1. diamond cubic Si [Fd-3m], Cu on Si's site, charge 0, spin 1/2, about Cs symmetry: r2SCAN on HSE06 geometries (remark: not the lowest state that a search found; not HSE06's ground state; may be spin-contaminated; sensitive to the k-mesh) sum of Cu atomic spin populations 0.17 electrons, sum of Si atomic spin populations 0.83 electrons